CaAl$_2$Te$_4$ (100) surface (#97), 16.0 Å film
functional: DFT-HSE06
electron affinity: 3.7 eV

Li2Cu2TiS4 (I-42m), (001) surface, 16.8 Å film
functional: HISS
electron affinity: 1.7 eV

InAlAs$_2$ (11$\bar{2}$0) surface (#156), 8.3 Å film
functional: DFT-r2SCAN
electron affinity: 3.7 eV

HfZrSSe$_3$ (#8), 2D sheet, 3 layers
functional: DFT (LDA)
electron affinity: 5.5 eV

KCaBiI$_6$ (11$\bar{2}$0) surface (#149), 3.9 Å film
functional: DFT-r2SCAN
electron affinity: 4.1 eV

Ag$_2$HgGeS$_3$Se (010) surface (#8), 7.9 Å film
functional: HISS+SOC
electron affinity: 4.2 eV

TlInF$_3$ (100) surface (#139), 8.6 Å film
functional: DFT-PBEsol
electron affinity: 3.3 eV

Al$_4$P$_3$As (11$\bar{2}$0) surface (#156), 5.8 Å film
functional: DFT-HSE06
electron affinity: 4.2 eV

NaAcPb2S4 (I4/mmm), (100) surface, t_film = 11.8 Å
functional: HSEsol
electron affinity: 2.6 eV

Sr$_2$In$_2$O$_5$ (100) surface (#12), 4.8 Å film
functional: DFT-HSE06
electron affinity: 2.2 eV

CaGeO3 perovskite (Pnma), (001) surface, 10.5 Å film
functional: DFT-PBEsol
electron affinity: 4.5 eV

SrAu2SiSe4 (I222), (010) surface, 7.7 Å film
functional: HISS
electron affinity: 3.6 eV

NaCaClBr$_2$ (100) surface (#63), 6.2 Å film
functional: DFT-HSE06
electron affinity: 1.7 eV

BaBe$_2$N$_2$ (101) surface (#140), 7.0 Å film
functional: DFT-r2SCAN
electron affinity: 1.5 eV

MgCd$_4$S$_3$Se$_2$ (11$\bar{2}$0) surface (#160), 4.2 Å film
functional: DFT-PBEsol
electron affinity: 3.7 eV

Ge2STe (P21/m), (010) surface, 4.0 Å film
functional: DFT-HSE06
electron affinity: 3.9 eV